Simulation summary

| Formula | Symmetry | Method | E_f [eV atom⁻¹] |
|---|---|---|---|
| rock salt-derived Mg₂NbN₃ | C2/m, #12 | DFT (r2SCAN) | -1.22 |